Within LAK, tetragonal Fr2MoOI5 (I4mm, #107) (remark: not the ground state) is found to have a max. atomic spin moment m_s of 0.903 μ_B.

CsRb2NbSe3Te (Cm) (+1% uniaxial strain along [010]) was studied in HSE06, where its computed E_gap equals 2.6 eV.